Calculated properties

r²SCAN gives Co/Si-terminated B20 CoSi(100) with a flat, clean surface (termination whose top layer sits 1.32 Å above the next (Co/Si) layer, primitive surface unit cell) a change in the topmost interlayer distance, relative to its unrelaxed value of -10.6 %.

r²SCAN gives the clean, flat bcc Mo(310) surface (primitive 2D unit cell of the surface) a change in the topmost interlayer distance, relative to its unrelaxed value of -21.1 %.

r²SCAN gives Al/Ti-terminated D022 Al3Ti(001) with a flat, clean surface (primitive surface cell) a change in the topmost interlayer distance, relative to its unrelaxed value of -0.8 %.

r²SCAN gives Ni-terminated CsCl-type NiAl(111) with a flat, clean surface (primitive surface cell) a change in the topmost interlayer distance, relative to its unrelaxed value of -38.4 %.

r²SCAN predicts that bare, step-free CsCl-type RuSi(100) surface with Ru as the terminating layer (primitive 2D unit cell of the surface) has a change in the topmost interlayer distance, relative to its unrelaxed value of -17.3 %.

r²SCAN predicts that C49 HfSi₂(010)-Si surface, clean and flat (terminated with the top layer 2.10 Å above the next ((Hf)) layer, (1×1) surface cell) has a change in the topmost interlayer distance, relative to its unrelaxed value of 5.2 %.

r²SCAN gives Si-terminated C54 TiSi2(011) with a flat, clean surface (cut with its top layer 0.96 Å above the next (Ti) layer, primitive surface cell, with a the shortest axis and c the longest) a change in the topmost interlayer distance, relative to its unrelaxed value of -9.2 %.

r²SCAN predicts that clean Al-terminated CuAl(20-1) surface (C2/m) (cut with its top layer 0.51 Å above the next (Al) layer, termination variant 1, primitive surface cell, cell with β = 125°) has a change in the topmost interlayer distance, relative to its unrelaxed value of 32.2 %.

r²SCAN predicts that P-3m1 Pt2Al3(01-12) with a flat, clean surface (primitive surface cell) has a change in the topmost interlayer distance, relative to its unrelaxed value of -2.1 %.

r²SCAN predicts that the clean, flat bcc W(100) surface (161 Å² surface supercell) (remark: the bare face reconstructs in this cell) has a change in the topmost interlayer distance, relative to its unrelaxed value of -7.0 %.

r²SCAN predicts that flat, uncovered fcc-Cu(322) surface without adsorbates (primitive 2D unit cell of the surface) has a change in the topmost interlayer distance, relative to its unrelaxed value of -17.9 %.

r²SCAN predicts that Al-terminated L12 Al3Sc(211) with a flat, clean surface (primitive 2D unit cell of the surface) has a change in the topmost interlayer distance, relative to its unrelaxed value of -15.7 %.

r²SCAN gives Si-terminated C40 TaSi2(10-11) with a flat, clean surface (cut with its top layer 0.67 Å above the next (Si) layer, primitive surface cell) a change in the topmost interlayer distance, relative to its unrelaxed value of 0.3 %.